Calculated properties

With r2SCAN+rVV10, we obtain for a surface Rh atom (bonded to H and 9 Rh, and to Si of the adsorbate; 0.1 Å above the adsorbate-free surface's top heavy atom) beside reacted SiH2I2 (split into SiH (on Rh), H (on Rh) and 2 × I (on Rh)) on bare Rh(111) (coverage 1.01 per nm²) (remark: other products may be lower) a r(Rh-H) of 1.78 Å, a Rh-Rh bond length (min) of 2.65 Å, a maximum Rh–Rh bond length of 2.78 Å and a length of the Rh-Si bond to the adsorbed species of 2.28 Å.